DFT results

r2SCAN predicts that cubic ZrIrP in F$\bar{4}$3m has an elastic modulus C$_{44}$ of 70.31 GPa, a ν$_{VRH}$ of 0.343, a polycrystalline P-wave velocity of 5.262 km s⁻¹, a polycrystalline shear wave velocity of 2.574 km s⁻¹ and a Debye characteristic temperature from elastic data of 327.6 K.